First-principles data

| formula | theory | remark | ΔE for moving the solute from its most stable bulk Mo site to the segregation site (negative = downhill) [eV] |
|---|---|---|---|
| B diffusion along the Σ3 (110) twist grain boundary in bcc Mo | PBEsol | the same calculation in r2SCAN missed its lab check | -1.23 |